Calculated properties

compound	system	functional	binding energy (positive if they attract) (Sn_Hf(0) + Cu_i(+3) → Sn_Hf–Cu_i(+3)) [eV]	binding energy (positive if they attract) (Sn_Hf(0) + Cu_i(+2) → Sn_Hf–Cu_i(+2)) [eV]	binding energy (positive if they attract) (Sn_Hf(0) + Cu_i(+1) → Sn_Hf–Cu_i(+1)) [eV]	binding energy (positive if they attract) (Sn_Hf(-2) + Cu_i(+1) → Sn_Hf–Cu_i(-1)) [eV]
monoclinic hafnium(IV) oxide	tin–copper defect pair (Sn_{Hf}–Cuᵢ)	HSE06	0.14	0.10	0.09	0.91